Calculated properties

Al₃Ni in Pnma, Niᵢ defect | r2SCAN meta-GGA (remark: not checked against measurements) | migration volume ΔVm (∥ a) 2.5 Å^3 | Vineyard attempt frequency along a 16 THz | absolute value of the saddle-point imaginary phonon frequency for diffusion along a 2.9 THz
Ni₅Al₃ in Cmmm, Alᵢ defect, with lattice parameters ordered a < b | r2SCAN meta-GGA (remark: not checked against measurements; its lowest form is Al on Ni's site plus Ni interstitial; a lower path may exist) | migration volume ΔVm (∥ a) 2.2 Å^3 | Vineyard attempt frequency along a 61 THz | absolute value of the saddle-point imaginary phonon frequency for diffusion along a 2.3 THz